Calculations on CH₃OH adsorbed on C₂H₅-precovered Ru(101̄5) with 5.9 C₂H₅ per nm² (1.35 nm² cell) with RPBE//rev-vdW-DF2 (remark: the same calculation in rev-vdW-DF2 missed its lab check on clean surfaces; the layer has a lower arrangement that the search missed; the search may have missed a lower arrangement of the layer) yield a ΔE_ads (negative for stable adsorption) of 0.68 eV and an adsorption energy relative to that on the clean surface (positive = destabilized) of 1.09 eV.
Calculations on atomic I adsorbed on Si-terminated IrSi(011) (axes b < a < c) precovered with 8.9 Cl per nm² (1.57 nm² cell) with RPBE//rev-vdW-DF2 (remark: the same calculation in rev-vdW-DF2 missed its lab check on clean surfaces) yield a ΔE_ads (negative for stable adsorption) of -0.94 eV and an adsorption energy relative to that on the clean surface (positive = destabilized) of 1.20 eV.
With optB88-vdW//rev-vdW-DF2, we obtain for Ti(N(CH3)2)2Cl2 adsorbed on Si-terminated C54-TiSi2(111) precovered with 13.9 H per nm² (1.36 nm² cell) (remark: the same calculation in rev-vdW-DF2 missed its lab check on clean surfaces; the surface itself rearranges; may include a further rebuilding of the surface) a ΔE_ads (negative for stable adsorption) of -0.87 eV.
Calculations on trifluoroacetylacetone (enol) adsorbed on bare monoclinic ZrO2(-111) (coverage 0.75 per nm², intact) with HSE06-D3//r²SCAN+rVV10 (remark: not checked against measurements; at best metastable, as a reacted form is lower in r2SCAN+rVV10) yield a binding energy to the surface (negative if bound) of -2.39 eV.